DFT results

According to DFT-r2SCAN, ordered EuSe0.5S1.5 [#44] (remark: doubtful: it includes the strain energy of another functional's geometry) has an energy of mixing ΔE_mix (reference states: EuSe2 and EuS2, both in space group Immm) of -7.509 meV atom⁻¹.